Calculated properties

- HfSiO4 (I41/amd), Ti on Hf's site, charge -2, spin 1, about Cs symmetry, nucleus: Si with 4 O at 1.60 to 1.63 Å, 3.53 Å from the atom with the most spin: HSE (remark: the isotropic part lacks core polarization) ²⁹Si principal hyperfine coupling constant (smallest in magnitude) -2.82 MHz, ²⁹Si hyperfine parameter A2 (principal values ordered by magnitude) -3.56 MHz, silicon-29 hyperfine interaction along the principal axis of strongest coupling -4.27 MHz